Computed values

NbSBr in Imm2, #44 / DD-r2SCANH with spin-orbit coupling / excess of the least direct gap over the band gap by DD-r2SCANH: 0.00 eV